We ran BEEF-vdW on Ti4FeCoIn2 (P-1) (remark: doubtful: it includes the strain energy of another functional's geometry) and found that its alloy formation enthalpy from the C2/m parent compounds Ti2CoIn and Ti2FeIn is 3.293 meV/atom.
We ran WC on vanadium replacing Cu in theta-Al2Cu (with 25% vanadium) and found that its D(E) averaged from about 0.4 eV below to about 0.4 eV above EF is 0.525 states/eV per atom.
We ran r2SCAN+D3(BJ) on a neutral S vacancy in ZrSnS2Te2 (P-3m1) (24-atom cell) and found that its average outward breathing displacement of the defect's nearest neighbours is 0.333 angstrom and its largest atomic shift in the host crystal is 0.399 angstrom.
When substitutional As in body-centered tetragonal In (site fraction 1/32) is calculated with GGA-PBEsol, the ΔE_sub is 0.34 eV.
When Cd substituting for Cu in La2AuCu2 (P4/mbm) (1 in 12) is calculated with r²SCAN, the ΔE_sub is 0.26 eV.
We ran GGA-PBEsol on the (11-20) surface plane of Hf2CBi (P63/mmc, No. 194) (5.1-Å-thick slab) and found that its surface energy is 1.89 J/m².
We ran r²SCAN on Rh replacing Si in HP3-SiS2 (site fraction 1/8) and found that its calculated largest gap near EF is 1.599 eV and its calculated HOMO-LUMO gap is 0.000 eV.
When Ag replacing Cd in CdIn2O4 (I41/amd, No. 141) (site fraction 1/4) is calculated with GGA-PBEsol, the net μ_spin per cell is 1 μB and the maximum spin magnetic moment on a single atom is 0.353 μB.
When Na substituting for Sr in SrY2O4 (Cmcm) (1 in 4) is calculated with r²SCAN, the cell length a is 3.363 angstrom, the cell parameter along the b axis is 11.19 angstrom, the lattice constant c is 11.01 angstrom, the ⟨d⟩ from the doped site to its 6 NNs is 2.642 angstrom and the ΔV/V (per-atom volumes) is -0.493 %.
We ran N12 on Sn replacing P in CuAl3P2Se2 (P-4m2, No. 115) (site fraction 1/8) and found that its calculated largest gap near EF is 0.782 eV and its calculated HOMO-LUMO gap is 0.000 eV.
We ran HSE on Pb replacing In (site 2 of 4) in In4GaAlSb6 (Pmm2, No. 25) (site fraction 1/8) and found that its D(E) averaged from about 0.4 eV below to about 0.4 eV above EF is 0.394 states/eV per atom.
When a sheet of ZrSnSe4 (P21/m) (1 layer) is calculated with rVV10, the me* is 0.51 m0.
When Rh replacing Fe in L12 FePt3 (site fraction 1/8) is calculated with r²SCAN (remark: not the ground state; doubtful), the cell length a is 3.891 angstrom, the ⟨d⟩ from the doped site to its 12 NNs is 2.777 angstrom and the ΔV/V (per-atom volumes) is 0.046 %.
When Ba3InSe4Cl (I4/mcm, No. 140) is calculated with HSE, the calculated largest gap near EF is 3.321 eV and the calculated HOMO-LUMO gap is 3.321 eV.
When Rb5RhSeO2 (P4/mmm) is calculated with TASK, the maximum spin magnetic moment on a single atom is 1.425 μB.
We ran PET-OMat-S (machine-learned potential) on MgSc2In (Pmmm, No. 47) and found that its formation energy per atom is -0.26 eV atom⁻¹.
We ran HSE on HfZrCS (P63mc, No. 186) and found that its D(E) averaged from about 0.4 eV below to about 0.4 eV above EF is 0.175 states/eV per atom.
We ran r²SCAN on Sr2Ag2ZrSe5 (C2/m, No. 12) and found that its formation energy per atom is -1.44 eV atom⁻¹.
We ran GGA-PBEsol on Ti replacing Sc (next to 6 Cl) in Sc7BCl12 (R-3, No. 148) (site fraction 1/14) and found that its D(E) averaged from about 0.4 eV below to about 0.4 eV above EF is 0.423 states/eV per atom, its electron spin polarization in an energy window around EF is 7.26 %, its net μ_spin per cell is 1.256 μB and its maximum spin magnetic moment on a single atom is 1.371 μB.
We ran HSE on the (11-20) surface plane of BaGaGeH (P3m1, No. 156) (4.3-Å-thick slab) and found that its ionization potential is 3.76 eV.
When Bi replacing Ge in La4Ge3 (I-43d, No. 220) (site fraction 1/12) is calculated with optB88-vdW (remark: doubtful: it includes the strain energy of another functional's geometry), the ΔE_sub is -0.10 eV.
We ran AM05 on Co replacing Mo in beta-MoB2 (site fraction 1/8) and found that its D(E) averaged from about 0.4 eV below to about 0.4 eV above EF is 0.387 states/eV per atom, its electron spin polarization in an energy window around EF is 0.75 %, its net μ_spin per cell is 1.005 μB and its maximum spin magnetic moment on a single atom is 0.684 μB.
We ran MACE-MPA-0 (machine-learned potential) on Pb replacing Ga in FeCo2Ga (Fm-3m, No. 225) (site fraction 1/8) and found that its ΔE_sub is 2.61 eV.
When Bi substituting for Te in Ag3VTe4 (P-43m) (1 in 16) is calculated with AM05 (remark: doubtful: it includes the strain energy of another functional's geometry), the ΔE_sub is 1.37 eV.
When V substituting for Ti in Ti6Al2N (Fm-3m) (1 in 24) is calculated with HSE (remark: doubtful: the cells may differ in a second way, such as a distortion that only some of them made, so their differences needn't come from the stated change), the ΔE_sub is -0.12 eV.
We ran r²SCAN on LaIr2Ga2 (I4/mmm, No. 139) and found that its D(E) averaged from about 0.4 eV below to about 0.4 eV above EF is 0.431 states/eV per atom.
We ran HSE on InAl4P4As (R3m) and found that its average volume per atom is 22.0 A^3/atom.
We ran r2SCAN+SOC on CrB-type NdPt and found that its calculated band-gap energy is 0.00 eV.
We ran r²SCAN on the (110) surface plane of Sc4ZrAg5 (P4/mmm, No. 123) (7.1-Å-thick slab) and found that its surface energy is 1.27 J/m².
When the (101) surface plane of Fe6Co2N (I4/mmm, No. 139) (12.3-Å-thick slab) is calculated with HSE, the net spin moment is 2.42 μB per atom.
When a neutral Ir interstitial in LaZr2Ir2 (I4/mmm, No. 139) (25-site supercell, all Δμ = 0 relative to the elemental phases) is calculated with HSE (remark: doubtful: it includes the strain energy of another functional's geometry), the E_form is -0.49 eV.
We ran r²SCAN on Bi replacing S (next to 1 Li) in Li2ThTl2S4 (C2/m, No. 12) (site fraction 1/16) and found that its ΔE_sub is 3.60 eV.